First-principles data

melt-quenched amorphous InGaZnO₄ (quench rate 270 K/ps), Zn atom (bonded to 4 O at 1.94 to 2.10 Å), no defects, quench #3 / r2SCAN with semicore states (remark: such values missed their lab check; a learned potential made the glass) / C_Q(⁶⁷Zn): 26.1 MHz